First-principles data

Task: estimate the r2SCAN result for Os₅Tb₁₂C₁₅ (space group #189).
Answer: net spin moment without 4f moments (with spin-orbit coupling) 0.88 μB per formula unit

Task: estimate the r2SCAN result for SrBaH₂F₆ (space group #15).
Answer: formation energy -3.20 eV per atom

Task: estimate the r2SCAN result for AlRh₅Ti₄ (space group #123).
Answer: nearest neighbours (Rh–Al) 2.60 Å and nearest neighbours (Ti–Rh) 2.67 Å

Q: What does r2SCAN give for Zn₄PtSc (space group #191)?
A: The resistivity times mean free path along worst axis is 13.1 ×10⁻¹⁶ Ω m².